r2SCAN gives Nb1 Pt14 V1 in #2 an enthalpy of formation of -0.35 eV/atom. PBEsol gives TiNi4Zn2Ge in P4/mmm a N(E) within ~0.2 eV of E$_F$ of 0.631 states/eV per atom. rev-vdW-DF2 predicts that InB$_3$N$_2$As$_2$ in Pmm2 has an enthalpy of formation of 0.35 eV/atom. r2SCAN+rVV10 predicts that HfSn3S6Se2 in P3m1 has a CBM effective mass of 0.50 m_e. HSE06 gives the yttrium scandium oxide YSc$_3$O$_6$ in R-3 a V/N of 13.2 Å3/atom. LDA predicts that Mo$_4$SeTe$_7$ in P3m1 (biaxially strained by -3.6% in the (0001) plane) (remark: doubtful: the gap is so narrow that the bands may be inverted) has a directional harmonic mean hole mass ⟨1/m$_h$*⟩⁻¹ of 0.643 m_e. HSE06 predicts that Pb$_3$Ge$_5$Se$_2$Te$_6$ in Cm (uniaxially strained by +1% along [100]) has a theoretical energy gap of 0.73 eV. PET-OMAD-S (machine-learned potential) gives the cesium thallium iodide Cs$_2$TlI$_3$ in Immm a bulk modulus of 11 GPa. PET-OMAD-S (machine-learned potential) predicts that BaLi$_2$GeS$_4$ in I-42m has a V/N of 21.9 Å3/atom. TM gives intermetallic Co$_{10}$CuPd in P-6m2 (remark: doubtful: it includes the strain energy of another functional's geometry) an enthalpy of formation of 0.06 eV/atom. MACE-MPA-0+D3(BJ) (machine-learned potential) predicts that AuCuBi$_2$O$_2$S$_2$ in P-4m2 (remark: without LO-TO splitting) has a highest phonon wavenumber at q = 0 (without LO–TO splitting) of 418 1/cm. LDA predicts that Ag$_2$SnGeSi$_2$P$_6$ in P1 (P1-ordered, unlike-pair fraction 50%) has a N(E) within ~0.4 eV of E$_F$ of 0.137 states/eV per atom.